First-principles data

compound  symmetry  system  functional  result
CuIrAl10  Pmmm  +6.75% shear strain between [010] and [001]  r2SCAN  density of states within about 0.4 eV of the Fermi energy 0.315 states/eV per atom; strain energy 9.378 meV atom⁻¹; shearing stress 3.062 GPa
Nb3WMo4  P4/mmm  -  HSE06  formation energy per atom -0.12 eV atom⁻¹
B1 YP  -  -  PBEsol  bulk elastic modulus 92 GPa
Sr2Rh4NiP3  P-4m2  +2% biaxial strain in the (100) plane, other dimensions held  PBEsol  net magnetization 0.05 μB per atom